Computed values

Calculations on the removal of one surface atom as Mo(g) on initially clean Mo(100) after adsorption of 5.1 Br atoms per nm² (0.79 nm² cell) with rev-vdW-DF2//r²SCAN+rVV10 (remark: not checked against measurements; an upper bound; r2SCAN+rVV10's magnetism here may be an artefact) yield a removal energy at the easiest site found, with any ligands taken from the surface of 7.06 eV.
Calculations on the removal of one surface atom as GaF3(g) on initially bare GaAs(110), after adsorbing 4.4 F per nm² (1.35 nm² cell) with r²SCAN+rVV10 (remark: not checked against measurements; a rebuilt layer, which a real surface needn't reach; an upper bound) yield a removal energy at the easiest site found, with any ligands taken from the surface of 3.61 eV.
Calculations on the removal of one surface atom as SiF3(g) on (2×1) Si(100) with H on every dimer atom, one each, plus 2.5 adsorbed HF per nm² (1.18 nm² cell) with rev-vdW-DF2//r²SCAN+rVV10 (remark: not checked against measurements; a rebuilt layer, which a real surface needn't reach; an upper bound) yield a removal energy at the easiest site found, with any ligands taken from the surface of 3.23 eV.
Calculations on the removal of one surface atom as GeO(g) on Ge(111)–Cl (one Cl per surface Ge) after uptake of 14.4 O per nm² (1.25 nm² cell) with rev-vdW-DF2//r²SCAN+rVV10 (remark: not checked against measurements; a rebuilt layer, which a real surface needn't reach; an upper bound) yield a removal energy at the easiest site found, with any ligands taken from the surface of 3.89 eV.
Calculations on the removal of one surface atom as PBr3(g) on HBr/InP(110) (8.2 molecules nm⁻² adsorbed on the clean surface) (1.47 nm² cell) with rev-vdW-DF2//r²SCAN+rVV10 (remark: not checked against measurements; a rebuilt layer, which a real surface needn't reach; an upper bound) yield a removal energy at the easiest site found, with any ligands taken from the surface of 4.58 eV.
With RPBE//r²SCAN+rVV10, we obtain for the removal of one surface atom as Rh(g) on initially clean Rh(111) after adsorption of 4.0 Br atoms per nm² (0.75 nm² cell) (remark: not checked against measurements; an upper bound; r2SCAN+rVV10's magnetism here may be an artefact) a removal energy at the easiest site found, with any ligands taken from the surface of 5.80 eV.